## single Sb hop via Si⁰-Si²⁺-O (Si(110)/SiO2 interface, model A, entry no. 15, r(Si-Si) = 2.33 Å, θ(Si-O-Si) = 139°, strain ε = -1.2%)
PET-MAD (a learned potential) results
energy difference for the hop (final minus initial): 1.19 eV
energy barrier for the hop: 2.16 eV

## O jump O → Si⁴⁺ → SiH2 (SiH2 in place of O) in Si(110)/SiO2 interface model D (around no. 16, Si-O-Si bond angles of 129° and 152°)
HSE06 (CP2K, on relaxed structures, test path: True) results
energy difference for the hop (final minus initial): -5.30 eV
energy barrier for the hop: 1.16 eV

## oxygen migration along O–Si⁴⁺–O in amorphous SiO2 under +1.5% strain (model G, site 75, Si–O–Si angles of 133° and 170°)
hybrid DFT (HSE06) results
energy difference for the hop (final minus initial): -0.600 eV
energy barrier for the hop: 1.72 eV

## interfacial S hop via Si³⁺-O-Si⁴⁺ ((111) Si/SiO2, model A, crossing site 44, θ(Si-O-Si) = 168°)
PET-MAD (a learned potential) results
energy difference for the hop (final minus initial): 0.248 eV
energy barrier for the hop: 1.12 eV

## B hopping along O-Si⁴⁺-O in amorphous SiO2 with an oxygen vacancy (around 104: Si-O-Si 141° and 140°)
PET-MAD (a learned potential) results
energy difference for the hop (final minus initial): 1.32 eV
energy barrier for the hop: 2.62 eV

## beryllium diffusing along the Si²⁺–O–Si⁴⁺ bridge (across site 21, ∠Si–O–Si = 150°) in Si(001)/SiO2 interface model B
PET-MAD (a learned potential) results
energy difference for the hop (final minus initial): 0.967 eV
energy barrier for the hop: 1.76 eV

## Ge migration along the Si⁰–Si²⁺–O path at the Si(001)/SiO2 interface (model A, entry 3, Si–Si distance 2.40 Å, Si–O–Si angle 126°)
r2SCAN (VASP, on a learned potential's structure) results
energy difference for the hop (final minus initial): 0.162 eV
energy barrier for the hop: 0.789 eV

## C hopping along Si⁰-Si³⁺-O at a Si(110)/SiO2 interface, model A (entry 62: Si-Si 2.34 Å, Si-O-Si 150°)
PET-MAD (a learned potential) results
energy difference for the hop (final minus initial): 4.21 eV
energy barrier for the hop: 4.34 eV